Calculated properties

| Crystal | System | Method | Remark | Result |
|---|---|---|---|---|
| CH$_3$CH$_2$CHC on Al/Ni-terminated NiAl(110) | - | rev-vdW-DF2 | - | Bader net charge Q$_{ads}$ -1.26 e; work-function difference between the surface with and without the adsorbate, one adsorbate per 0.94 nm² -0.47 eV; largest harmonic frequency of the adsorbed species 3012 cm-1 |
| C vacancy near the interface of SiO2 on 4H-SiC(11-20) | 4-fold Si-coordinated site in 4H-SiC, 2.2 Å away from interface 2 | r²SCAN | one site in one model; the defect moves or rebonds away from this site; a charge may be bound only by the small cell; the same calculation in HSE06 missed its lab check | effective correlation energy U for defect charge q = 0 1.75 eV; effective correlation energy U for defect charge q = -1 -0.35 eV |